Calculated properties

Formula	Space group	Functional	Result
In₃Ga₂As₃PSb	Cm	r²SCAN	crystallographic density Dx 5.314 g/cm^3; average distance from each atom to its closest neighbor 2.545 Å; lattice constant a 34.88 Å; cell parameter along the b axis 4.235 Å; lattice parameter c 7.307 Å; conventional unit cell angle β 94.13 °
BaCaO₂₀	I4/mmm	r2SCAN+D3(BJ)	crystallographic density Dx 2.474 g/cm^3; average distance from each atom to its closest neighbor 1.363 Å; lattice constant a 8.161 Å; lattice parameter c 10.02 Å; average nearest-neighbor distance around Ba (CN = 8) 2.647 Å; average nearest-neighbor distance around Ca (CN = 8) 2.345 Å
Y₃AgPd₈Bi₄	I4/mmm	r²SCAN	crystallographic density Dx 10.44 g/cm^3; average distance from each atom to its closest neighbor 2.942 Å; lattice constant a 7.158 Å; lattice parameter c 12.79 Å; average nearest-neighbor distance around Y (CN = 14) 3.156 Å; average nearest-neighbor distance around Ag (CN = 14) 3.172 Å
ScInGaAlO₆	R3	GGA-PBEsol	crystallographic density Dx 5.666 g/cm^3; average distance from each atom to its closest neighbor 1.945 Å; lattice constant a 5.223 Å; lattice parameter c 13.12 Å; average nearest-neighbor distance around In (CN = 3) 2.070 Å; average nearest-neighbor distance around Sc (CN = 3) 2.042 Å
magnesium cyanamide	I4̄2d	HSE	crystallographic density Dx 1.905 g/cm^3; average distance from each atom to its closest neighbor 1.427 Å; lattice constant a 9.020 Å; lattice parameter c 5.515 Å; average nearest-neighbor distance around Mg (CN = 4) 2.063 Å
Ca4S3OCl4	C2	HSE06+D3	crystallographic density Dx 2.519 g/cm^3; average distance from each atom to its closest neighbor 2.396 Å; lattice constant a 17.17 Å; cell parameter along the b axis 4.865 Å; lattice parameter c 7.034 Å; conventional unit cell angle β 111.6 °
Ba₂Te₂Se₃S	Amm2	r²SCAN	crystallographic density Dx 5.343 g/cm^3; average distance from each atom to its closest neighbor 2.897 Å; average nearest-neighbor distance around Se (CN = 2) 2.784 Å; average nearest-neighbor distance around S (CN = 2) 2.671 Å
PdPt3Cu2Al2	Fmm2	r²SCAN	crystallographic density Dx 13.22 g/cm^3; average distance from each atom to its closest neighbor 2.624 Å; lattice constant a 5.704 Å; cell parameter along the b axis 6.789 Å; lattice parameter c 11.33 Å; average nearest-neighbor distance around Pt (CN = 12) 2.701 Å